Simulation summary

We ran DFT (PBEsol) on hexagonal NaLi3B4C4 (P-6m2) and found that its DOS near EF (about ±0.4 eV) is 0.050 states/eV per atom, its VRH shear modulus G is 112.2 GPa, its Young's modulus (Voigt–Reuss–Hill average) is 269.6 GPa, its elastic stiffness c11 is 596.0 GPa, its elastic stiffness c12 is 89.21 GPa and its elastic stiffness c13 is -2.20 GPa.

When a P atom occupying an O lattice site in monoclinic K2H2MnOF5 (P2_1/m) (1 in 4) is calculated with hybrid DFT (HSE06) (remark: not the ground state), the length of lattice vector a is 6.176 Å, the lattice parameter b is 8.145 Å, the c-axis lattice parameter is 6.476 Å, the average nearest-neighbor distance at the 2-coordinate dopant site is 1.413 Å and the relative change in volume per atom is 2.741 %.